First-principles data

LAK predicts that Ti₂NbMoC₄ [P2/m] has a density of states within about 0.2 eV of the Fermi energy of 0.353 states/eV per atom.
PBE gives MnSi [P6₃/mmc] a density of states within about 0.2 eV of the Fermi energy of 0.794 states/eV per atom, an avg. Fermi velocity v_F of 3.425 10⁵ m/s, a near-E_F spin polarization of -27.68 %, a largest single-site spin moment (m_max) of 2.574 μ_B and a relative energy E_rel (reference: P213 structure) of 723.4 meV/atom. As measured, MnSi (cubic B20, P213) has an ordered moment of 0.4 μB (for Mn, helimagnetic ordered state).
PBE predicts that Ti2Au3In3 [Amm2] has a density of states within about 0.2 eV of the Fermi energy of 0.650 states/eV per atom.
PBE predicts that GeSi₃C₃Sn [Pm] has a density of states within about 0.2 eV of the Fermi energy of 0.189 states/eV per atom.
r2SCAN predicts that SrTiGa₄ [P6/mmm] has a density of states within about 0.2 eV of the Fermi energy of 0.584 states/eV per atom.
PBEsol gives In₂GeS [R3m] a density of states within about 0.2 eV of the Fermi energy of 0.206 states/eV per atom and an avg. Fermi velocity v_F of 3.947 10⁵ m/s.
LDA predicts that BiTaTe₄ [P6̄m2] has a density of states within about 0.2 eV of the Fermi energy of 0.856 states/eV per atom.
PBEsol gives Pd₃AgAuIn [P3m1] (on the lattice of Pd3AgCuIn) a density of states within about 0.2 eV of the Fermi energy of 0.350 states/eV per atom.
WC gives W₂Mo₅ [C2/m] (-1.5% uniaxial strain along [001], other dimensions held) a density of states within about 0.2 eV of the Fermi energy of 0.564 states/eV per atom, a strain energy E_s of 5.266 meV/atom and a uniaxial stress (tension positive) of -7.463 GPa.
r2SCAN predicts that LiMnOS [P3m1] (remark: doubtful: the result may owe much to the strain of another method's geometry) has a density of states within about 0.2 eV of the Fermi energy of 0.381 states/eV per atom, an avg. Fermi velocity v_F of 3.714 10⁵ m/s, a near-E_F spin polarization of 4.59 % and a largest single-site spin moment (m_max) of 2.967 μ_B.
LAK gives Ta₂NbVC₃ [R3m] (at 10 GPa) a density of states within about 0.2 eV of the Fermi energy of 0.384 states/eV per atom.
PBE predicts that PtNi₅ [P2/m] (+2.25% uniaxial strain along [010], other dimensions held) has a density of states within about 0.2 eV of the Fermi energy of 1.684 states/eV per atom, a near-E_F spin polarization of -75.03 %, a largest single-site spin moment (m_max) of 0.722 μ_B, a strain energy E_s of 5.489 meV/atom and a uniaxial stress (tension positive) of 6.721 GPa.